Calculated properties

Q: What does HSE06 (partly with r²SCAN force constants) + T-matrix give for Cu replacing Mg (Cu_Mg) in rock-salt magnesium oxide (charge state -1) (remark: not checked against measurements; the defect's scattering is probably a little low; a charged defect's resonance can depend on the cell's size)?
A: The lowest resonance frequency in phonon scattering from the phase shifts, including broad resonances is 3.3 THz.

Q: What does r²SCAN+rVV10 give for an N atom (bonded to 2 C and Si, and to Si of the surface) of intact adsorbed SiH(NMe2)3 on dried amorphous SiO2 surface with strained, exposed Si and a free OH density of 1.4 nm⁻² (coverage = 0.69/nm2) (remark: one small patch, and a learned potential made the glass; the surface is metastable, as it has a lower form; at best metastable, as a reacted form is lower)?
A: The minimum N–C bond length is 1.49 Å, the longest N–C bond is 1.51 Å, the d(N–Si) is 1.86 Å, the bond length between adsorbate N and surface Si is 1.95 Å and the height above the topmost non-hydrogen atom of the adsorbate-free surface is 0.4 Å.

Q: What does LAK ΔSCF on r²SCAN geometries give for a Zn atom (neighbours O at 1.87, 2.00, 2.04 and 2.15 Å; nearest metal In at 3.11 Å; 2.43 Å from the defect) at interstitial H (charge +1; as a hydroxyl; nearest metals Zn at 2.4 Å, Zn at 2.5 Å, In at 2.6 Å, Ga at 2.6 Å and Ga at 2.8 Å) in a-InGaZnO (In:Ga:Zn = 4:1:1) (remark: not checked against measurements; a learned potential made the glass; without the cell's charged background, about 0.2 eV higher per unit of positive charge)?
A: The zinc 2p core-level binding energy minus its mean value in the film without defects is 0.27 eV.

Q: What does HSE06 on r²SCAN geometries give for an O atom (bonded to 2 In and 1 Zn; 2.92 Å from the defect) at an O vacancy holding one H (charge -1; as H on metal; the missing O was bonded to 3 In and 1 Zn; nearest metals In at 2.2 Å, In at 2.2 Å, Zn at 2.3 Å, In at 2.3 Å and In at 3.1 Å) in a-InZnO (In:Zn = 1:2) (remark: such values missed their lab check; a learned potential made the glass; it may ionize in a larger cell; metals trap two of the electrons, and in HSE06 such forms are almost never as stable as charge +1)?
A: The ¹⁷O quadrupolar coupling constant C_Q is -3.76 MHz.

Task: estimate the TASK result for the Si_Ga defect near the interface of Si3N4 with the polar faces of Al0.25Ga0.75N (3.9 Å deep in Al0.25Ga0.75N from interface 2, the N-polar (000-1) face of Al0.25Ga0.75N in contact with Si3N4, 4-fold N coordinated) (remark: one site in one model; shallow levels aren't counted).
Answer: charge state with the lowest formation energy at every Fermi level in the Al0.25Ga0.75N gap 1 e

Q: What does rev-vdW-DF2 give for the band of the antisymmetric Mo-Cl stretch of Cl bonded to Hf and Mo (one mode per cell) at the reacting site after the step O-H* + MoOCl4 → O-MoOCl3* + HCl on (-111) facet of monoclinic HfO2 hydroxylated to 2.3 terminal and 2.3 bridging OH sites per nm² (cell area 1.3 nm²) (remark: not checked against measurements; other bonds also changed, which the equation doesn't show; the product may have lower forms; less sure, as it couples to atoms that were held)?
A: The out-of-plane IR intensity per cell is 1.3 km/mol.

Q: What does RPBE give for the vacancy–C complex (v_Al–C_i) in monoclinic Al8Mo3 (C2/m, monoclinic) (V_Al on Wyckoff 4i with nearest neighbor Al at 2.65 Å, β = 101°) (remark: not checked against measurements)?
A: The E_f − E_f,min for C sites, Al-rich limit bounded by zero native defect formation energy is 2.01 eV, the E_f − E_f,min for C sites, Mo-rich limit bounded by zero native defect formation energy is 1.12 eV and the defect formation energy relative to the lowest-energy C site, with chemical potentials halfway between their extremes is 1.56 eV.

Task: estimate the r²SCAN+rVV10 result for a supported Re_5 cluster on the θ-TaN(0001) surface with a complete NH layer in the next N positions (minimum-energy configuration found, non-reacted with the surface) (remark: this method missed its lab check; rests on an intact structure that is metastable against reacting with the surface; the program warned about an electronic state; the slab's magnetism may be an artefact; an idealized termination).
Answer: cluster binding energy per atom vs. separated adatoms on the surface (positive = bound) 1.34 eV, E_(N−1) + E1 − EN (adsorbed clusters and isolated adatom) 2.08 eV, energy per atom above the bulk-metal reference 3.36 eV, per-atom atomization energy of the supported cluster, to free atoms and the bare surface 4.60 eV and E_3 + E_2 − EN (adsorbed clusters, N the total number of atoms) 1.47 eV

Task: estimate the HSE06 on r²SCAN geometries result for interstitial Li at the P core of the 30° Shockley partial in GaP (F-43m) (Burgers vector 1/6⟨112⟩, line along ⟨110⟩, glide plane (111), core structure: glide set, with its core atoms paired along the line, one defect per 15.4 Å of line) (remark: the same calculation in r2SCAN missed its lab check in Si; includes the potential of a charged line, which depends on the cell).
Answer: dislocation binding energy with the Fermi level at the middle of the band gap, positive if attractive, defect charge +1 in the bulk and -1 at the dislocation core 0.69 eV and defect–dislocation interaction energy at defect charge q = +1, with attraction counted as positive -0.05 eV

Task: estimate the r2SCAN meta-GGA result for the F-decorated V_N near the interface between Al2O3 and GaN(0001) (4.1 Å into the GaN from its (0001) gallium-face interface with Al2O3 (interface 1)) (remark: one site in one model; a metastable level in HSE06; the same calculation in HSE06 missed its lab check).
Answer: Et − Ev (+2/+1), GaN 2.15 eV and Et − Ev (+1/0), GaN 1.84 eV

Q: What does HSE06 ΔSCF on r²SCAN+rVV10 geometries give for a C atom (in C4F5; bonded to F and 2 C, and to O of the surface) of reacted hexafluorobutadiene (split into F (on Ga) and C4F5 (on Ga and O)) on adsorbate-free β-Ga2O3(010) (coverage = 0.73/nm2) (remark: its lab check passed, but had no case like this; the surface is metastable, as it has a lower form; other products may be lower)?
A: The BE(C 1s) relative to E_vac of the surface prior to adsorption (single-line experimental calibration) is 294.43 eV.

Q: What does r²SCAN+rVV10 give for atomic hydrogen (one atom) on freestanding 1L 1H-WSe2 with one vacancy in the top Se sublayer (saddle-point configuration for penetration) (remark: the highest hop lies on one face, not in the crossing)?
A: The guest harmonic frequency ω (highest mode, sheet held rigid) is 2214 cm^-1 and the wavenumber of the guest's 2nd highest vibration in the harmonic approximation (sheet immobilised) is 351 cm^-1.

Task: estimate the r2SCAN meta-GGA result for an O atom (bonded to 2 In and 2 Ga; 3.09 Å from the defect) at interstitial H (charge -1; as H on metal; nearest metals Ga at 1.7 Å, Ga at 1.9 Å, In at 3.3 Å, Ga at 3.4 Å and Ga at 3.4 Å) in amorphous In-Ga oxide (In:Ga = 1:2) (remark: not checked against measurements; a learned potential made the glass; usually not the lowest form at this charge; without the cell's charged background, about 0.2 eV higher per unit of positive charge; with the core hole its sign may differ).
Answer: O 1s binding energy shift in the initial-state approximation, relative to the O mean in the pristine film -0.56 eV and initial-state O 1s core-level shift (CLS) from the same atom's binding energy in the pristine structure -0.20 eV

Task: estimate the HSE06 hybrid DFT result for the Ge–Ge complex (Ge_Al–Ge_Al) in alpha-alumina (R-3c, rhombohedral) (charge -1, spin 1/2, about C1 symmetry, nucleus: O with 2 Al at 1.80 to 1.92 Å and 2 Ge at 1.90 to 2.15 Å, 1.9 Å from the atom with the most spin) (remark: this charge is never the stable one).
Answer: net p-electron spin within the atom's projector augmented-wave sphere 0.048 electrons

Q: What does RPBE//rev-vdW-DF2 give for the reaction Al(CH3)2I* → Al(CH3)I* + CH3* on Al/Cu-terminated η2-CuAl(001) (axes b < c < a)?
A: The activation energy (Ea) relative to the adsorbed reactant state is 0.15 eV and the ETS relative to the gas-phase reactant is -0.62 eV.

Q: What does HSE06 ΔSCF give for an O atom (bonded to 1 Fe at 2.07 Å and 3 In at 2.16 to 2.20 Å; bonded to the added Fe; 5.1 Å into the bixbyite In2O3 from the interface) at Fe on In's site with added H (charge +1; spin moment 5 μB; 3.8 Å into the bixbyite In2O3 from the interface) in a stack of amorphous-Al2O3/bixbyite-In2O3(001) stack (remark: atoms' shifts narrowly missed their lab check; one small model of the interface; the mean of any spin-split line)?
A: The core-level O 1s binding-energy shift (relative to the mean line inside the bixbyite In2O3 without the defect) is 0.54 eV.

Q: What does r²SCAN ΔSCF on r²SCAN+rVV10 geometries give for a C atom (in C8H25HfN4; bonded to 3 H and N; C-N 1.48 Å; one of 2 alike) of reacted Hf(NMe2)4 (turned into C8H25HfN4 (with H from the slab, on O)) on β-Si3N4(0001) with 6.0 OH and 6.0 NH per nm² (coverage 0.67 per nm²) (remark: not checked against measurements; the surface is metastable, as it has a lower form; other products may be lower)?
A: The C 1s CLS referenced to C bonded to 3 H and N in free Hf(NMe2)4, average of 8 like atoms is 0.51 eV, the initial-state part of the C 1s shift relative to C bonded to 3 H and N in gaseous Hf(NMe2)4, a mean over 8 such atoms is 1.31 eV and the final-state (screening) contribution to the C 1s core-level shift relative to C bonded to 3 H and N in gaseous Hf(NMe2)4, a mean over 8 such atoms is -0.80 eV.

Task: estimate the PBEsol on r²SCAN+rVV10 geometries result for a free-standing (100) film of 6 cation layers cut from body-centred tetragonal (P42/mnm) GaN (indexed with a = 5.5 Å, b = 5.5 Å, c = 3.2 Å, (2×1) slab, each surface with 4 adsorbed H2O per 35 Å²) (remark: not checked against measurements; sensitive to the arrangement of H).
Answer: magnitude of the vacuum-level offset between the two faces 0.00 eV

Task: estimate the r²SCAN+rVV10 result for a gain peak (mostly the umbrella of CH3 bonded to C) in the infrared difference spectrum (after less before, reacting groups only, field normal to the surface, 20 cm-1 line width) of the step Ge-H* + Hf(NEtMe)4 → Ge-NEtMe* + HfH(NEtMe)3 on Ge(100)-(2×1):H with one H bonded to each Ge of every dimer (cell area 1.3 nm²) (remark: not checked against measurements; the product may have lower forms).
Answer: increase in infrared intensity per cell (equivalent single line of the same height) 11 km/mol

Q: What does rev-vdW-DF2 give for H adsorbed on the Ir(211) surface with 1.6 preadsorbed EtCp ligands per nm² (surface cell area 1.82 nm²) (remark: this method missed its lab check on clean surfaces; the clean surface's cell may differ in width)?
A: The adsorption energy difference from the bare surface (positive if weaker) is 0.00 eV.

Task: estimate the RPBE//rev-vdW-DF2 result for Ru(CO)4* → Ru(CO)3* + CO* over CsCl-type RuSi(110) terminated by Ru and Si, Si precoverage 14.4 nm⁻² (surface cell area 0.97 nm²) (remark: an adsorbed state may be short-lived).
Answer: activation energy (Ea) relative to the adsorbed reactant state 0.61 eV

Q: What does rev-vdW-DF2 give for Ru(CO)5 adsorbed on Al-terminated RuAl(100) precovered with 3.1 CH3CH(CH2)CH3 per nm² (1.61 nm² cell)?
A: The q_Bader(ads) is -3.95 e, the ΔWF on adsorption is 0.51 eV and the largest harmonic frequency of the adsorbed species is 2031 cm^-1.

Task: estimate the r²SCAN + Kubo-Greenwood on PBEsol geometries result for the amorphous phase of Ru36Mo54N10 (melt-quenched, frozen ions) (remark: this method missed its lab check on glasses; a learned potential made the glass).
Answer: ρ_res 117 micro-ohm cm

Q: What does r²SCAN + T-matrix and Boltzmann transport give for substitutional Y (Y_C) in cubic diamond (carbon) (charge state +1, free-carrier scattering neglected, defect concentration 1 × 10²⁰ cm⁻³) (remark: this method missed its lab check on dopants that give free carriers; rough, as its electronic state depends on the k-points; rough, as a distortion around the defect is nearly unstable; its structure depends on the supercell's size)?
A: The kL (T = 300 K, boundary scattering length 20 nm) is 58.0 W/(m K), the kL (T = 300 K, boundary scattering length 100 nm) is 143 W/(m K) and the kL (T = 300 K, boundary scattering length 1000 nm) is 253 W/(m K).

Q: What does RPBE give for N diffusion along the coherent interface of Ir(111) with Ru(0001) (CSL-type match of 1:1 surface cells, in-plane rotation 0°, Ru strain 0.5% and 0.5%) (remark: the same calculation in r2SCAN missed its lab check; an idealized interface)?
A: The interstitial N Em ∥ [-101] is 1.52 eV and the interstitial N Em ∥ [1-21] is 1.52 eV.

Task: estimate the DFT (PBEsol) result for Cu at the fcc Al Σ19(331)[1-10] symmetric tilt grain boundary (solute concentration at the boundary of 1 atom/0.87 nm²) (remark: only its sign in r2SCAN was checked against measurements).
Answer: Rice-Wang change in cleavage work per impurity atom (negative when embrittling), impurity left in place on cleavage 0.57 eV

Q: What does r²SCAN+rVV10 give for the band of the up-and-down vibration of H bonded to three Mo (mixed with the in-plane vibration of H bonded to three Mo; one mode per cell) at the reacting site after the step C5H5* → C5H4* + H* (earlier: Cp is adsorbed alone) on bare Mo(110) (1.1 nm² cell) (remark: such values missed their lab check in r2SCAN+rVV10; the product may have lower forms)?
A: The harmonic vibrational wavenumber ν̃ is 1219 cm^-1 and the harmonic vibrational frequency upon H-to-D isotopic substitution is 863 cm^-1.

Task: estimate the r2SCAN meta-GGA result for an O atom (bonded to 2 In and 2 Zn; 3.01 Å from the defect) at an O vacancy (charge 0; the missing O was bonded to 1 In, 1 Ga and 2 Zn; nearest metals Ga at 1.6 Å, Zn at 1.7 Å, In at 2.1 Å, Zn at 2.6 Å and Ga at 3.3 Å) in amorphous In-Ga-Zn oxide (In:Ga:Zn = 1:1:4) (remark: not checked against measurements; a learned potential made the glass; with the core hole its sign may differ).
Answer: O 1s binding energy shift in the initial-state approximation, relative to the O mean in the pristine film 0.55 eV and initial-state O 1s core-level shift (CLS) from the same atom's binding energy in the pristine structure 0.03 eV

Task: estimate the RPBE on r²SCAN geometries result for Rh on Ti's site in Ti5Si3 (P63/mcm) (the lowest of the inequivalent sites, rich limits set by the pure elements or spontaneous vacancies, ignoring other compounds) (remark: not checked against measurements).
Answer: dissolution energy of Rh from bulk Rh (Ti-rich) 0.01 eV and dissolution energy of Rh from bulk Rh (Si-rich) -1.19 eV

Task: estimate the r²SCAN+rVV10 result for Sn-doped wurtzite ZnO with Sn on 4.17% of cation sites and charge-compensating vacancies on 4.17% of cation sites (zero stress, single Zn44Sn2O48 SQS, lowest-energy unconstrained switching path found, 48 f.u. reversed).
Answer: volume per cation site (TS) 24.02 Å³, ratio of lattice constants c/a at the transition state 1.577 and computed bandgap (at the transition state) 0.96 eV

Q: What does r2SCAN meta-GGA give for Pd at the fcc Cu Σ19(331)[1-10] symmetric tilt grain boundary (Cu substitutional site, 0.9 Å off the boundary plane, 1 solute/1.11 nm²) (remark: this method missed its lab check)?
A: The impurity segregation energy with respect to the substitutional position in bulk Cu (negative = attractive) is 0.04 eV.

Q: What does rev-vdW-DF2//r²SCAN+rVV10 give for Ta(NMe2)5 adsorbed on bare hexagonal La2O3(0001) (coverage 0.83 per nm², intact) (remark: not checked against measurements)?
A: The Ead (negative values indicate attraction to the surface) is -0.85 eV.